Simulation summary

According to DFT-r2SCAN, TaRhGaO6 (space group P42nm, No. 102) has a spacing between the uppermost valence band and the next one of like spin of 0.00 eV. According to r2SCAN+U, MnZnSiO4 (space group Cmcm, No. 63) has a spacing between the uppermost valence band and the next one of like spin of 0.19 eV. According to DFT-r2SCAN, AgCuPO4 (space group Pbca) has a spacing between the uppermost valence band and the next one of like spin of 0.00 eV. According to r2SCAN+rVV10, CuSrCs2Cl6 (space group I4/mmm, No. 139) has a spacing between the uppermost valence band and the next one of like spin of 0.36 eV.